BaPb$_{2}$SrO$_{4}$ (Cmmm) by r2SCAN (remark: doubtful: the cell and its end members may not have kept one structure) => enthalpy of mixing ΔH$_{mix}$ from the Cmmm end members Ba$_{3}$SrO$_{4}$ and Pb$_{3}$SrO$_{4}$ -31.25 meV atom⁻¹
Ba2PbSrO4 (Cmmm) by r2SCAN (remark: doubtful: the cell and its end members may not have kept one structure) => enthalpy of mixing ΔH$_{mix}$ from the Cmmm end members Ba$_{3}$SrO$_{4}$ and Pb$_{3}$SrO$_{4}$ -2.001 meV atom⁻¹